| Compound | Case | Method | Remark | C_Q (e²qQ/h) of ¹¹⁵In [MHz] |
|---|---|---|---|---|
| a-InGaZnO4 cooled at a rate of 3 × 10¹² K/s | In atom (bonded to 5 O at 2.05 to 2.26 Å), quenched structure 3, no defects | LAK on r2SCAN geometries | such values missed their lab check, which had only other elements; a learned potential made the glass | 149 |